First-principles data

* RuCo3NiAg3 in P1, P1 order with 53% unlike pairs: r2SCAN meta-GGA (remark: doubtful) E<sub>rel</sub> (reference: P1 ordering, 40% unlike pairs) 7.757 meV atom⁻¹